Formula; Method; Remark; Result
amorphous aluminum silicon barium yttrium oxide (Al0.59Si0.16Ba0.14Y0.11O1.51); r²SCAN+rVV10; a learned potential made the glass; "density ρ 3.611 g/cc; E 96.0 GPa; average cation CN 5.00; average bond length 2.079 Å; formation energy E_f -3.29 eV per atom"
amorphous titanium silicon tantalum oxide (Ti0.54Si0.38Ta0.08O2.04); r²SCAN+rVV10; a learned potential made the glass; "density ρ 3.590 g/cc; E 84.4 GPa; average cation CN 4.78; average bond length 1.816 Å; formation energy E_f -3.12 eV per atom"
amorphous zinc indium gallium tin oxide (Zn0.54In0.17Ga0.16Sn0.13O1.295); r²SCAN+rVV10; a learned potential made the glass; "density ρ 6.013 g/cc; E 112 GPa; average cation CN 4.73; average bond length 2.020 Å; formation energy E_f -1.73 eV per atom"
Ti-Zr-Al metallic glass (27 at.% Zr and 26 at.% Al, balance Ti); r2SCAN; a learned potential made the glass; "density ρ 4.850 g/cc; average coordination number Z 12.2; average bond length 2.966 Å; formation energy E_f -0.117 eV per atom"
Co-B-Ta metallic glass (24 at.% B and 19 at.% Ta, balance Co); r2SCAN; a learned potential made the glass; "density ρ 10.90 g/cc; average coordination number Z 11.9; average bond length 2.473 Å; formation energy E_f -0.0842 eV per atom"
a-(Hf0.74Zr0.09Te0.17)O2; r²SCAN+rVV10; a learned potential made the glass; "density ρ 8.283 g/cc; E 124 GPa; average cation CN 6.02; average bond length 2.093 Å; formation energy E_f -3.27 eV per atom"
amorphous Hf90Ge5Te5 oxide; r²SCAN+rVV10; a learned potential made the glass; "density ρ 9.045 g/cc; E 142 GPa; average cation CN 6.27; average bond length 2.089 Å; formation energy E_f -3.49 eV per atom"
amorphous Mo47N33W20; r2SCAN; a learned potential made the glass; "density ρ 11.10 g/cc; average coordination number Z 9.89; average bond length 2.634 Å; formation energy E_f -0.0564 eV per atom"
a-Te-As (42 at.% As, balance Te); a learned potential; -; "density ρ 5.435 g/cc; number density 31.03 atoms/nm³; MCN 2.59"
amorphous hafnium strontium silicon zirconium oxide (Hf0.52Sr0.19Si0.18Zr0.11O1.81); r²SCAN+rVV10; a learned potential made the glass; "density ρ 6.654 g/cc; E 99.5 GPa; average cation CN 6.07; average bond length 2.173 Å; formation energy E_f -3.53 eV per atom"
a-Ta-Te-O (cation ratio Ta:Te = 11:89); r²SCAN+rVV10; a learned potential made the glass; "density ρ 5.849 g/cc; E 50.2 GPa; average cation CN 4.25; average bond length 1.965 Å; formation energy E_f -1.33 eV per atom"
a-Hf-Ta-Zr-O (cation ratio Hf:Ta:Zr = 80:15:5); r²SCAN+rVV10; a learned potential made the glass; "density ρ 9.182 g/cc; E 141 GPa; average cation CN 6.45; average bond length 2.091 Å; formation energy E_f -3.62 eV per atom"
amorphous tantalum hafnium oxide (Ta0.51Hf0.49O2.255); r²SCAN+rVV10; a learned potential made the glass; "density ρ 8.535 g/cc; E 116 GPa; average cation CN 6.11; average bond length 2.043 Å; formation energy E_f -3.34 eV per atom"
amorphous Hf61Ti21La18 oxide; r²SCAN+rVV10; a learned potential made the glass; "density ρ 7.665 g/cc; E 127 GPa; average cation CN 6.31; average bond length 2.156 Å; formation energy E_f -3.67 eV per atom"
a-(Hf0.63Si0.37)O2; r²SCAN+rVV10; a learned potential made the glass; "density ρ 6.676 g/cc; E 110 GPa; average cation CN 5.40; average bond length 1.971 Å; formation energy E_f -3.40 eV per atom"
amorphous Si44Te56; r²SCAN+rVV10; a learned potential made the glass; "density ρ 4.153 g/cc; E 23.4 GPa; average coordination number Z 2.89; average bond length 2.499 Å; formation energy E_f 0.0439 eV per atom"
amorphous zinc gallium indium tin oxide (Zn0.52Ga0.22In0.2Sn0.06O1.27); r²SCAN+rVV10; a learned potential made the glass; "density ρ 5.890 g/cc; E 103 GPa; average cation CN 4.70; average bond length 2.016 Å; formation energy E_f -1.73 eV per atom"
amorphous Ga65Zn35 oxide; r²SCAN+rVV10; a learned potential made the glass; "density ρ 5.271 g/cc; E 101 GPa; average cation CN 4.32; average bond length 1.909 Å; formation energy E_f -1.87 eV per atom"
Fe-B-Zr metallic glass (22 at.% B and 18 at.% Zr, balance Fe); r2SCAN; a learned potential made the glass; "density ρ 7.069 g/cc; average coordination number Z 11.8; average bond length 2.569 Å; formation energy E_f -0.0599 eV per atom"
amorphous Fe76Co13B11; r2SCAN; a learned potential made the glass; "density ρ 7.620 g/cc; average coordination number Z 12.5; average bond length 2.517 Å; formation energy E_f 0.0641 eV per atom"
a-Si23Al11.1Y5.6O38.6N21.7; a learned potential; -; "density ρ 3.170 g/cc; number density 80.80 atoms/nm³; average cation coordination 4.423"
amorphous Si80La20 oxynitride with 50% N; r²SCAN+rVV10; a learned potential made the glass; "density ρ 3.620 g/cc; E 121 GPa; average cation CN 4.56; average bond length 1.950 Å; formation energy E_f -2.13 eV per atom"
a-(Zr0.5Si0.37Ti0.13)O2; r²SCAN+rVV10; a learned potential made the glass; "density ρ 3.928 g/cc; E 99.2 GPa; average cation CN 5.27; average bond length 1.957 Å; formation energy E_f -3.32 eV per atom"
a-Se-Te-Sb-As (23.8 at.% Te, 23 at.% Sb and 19 at.% As, balance Se); a learned potential; -; "density ρ 5.182 g/cc; number density 31.33 atoms/nm³; MCN 2.628"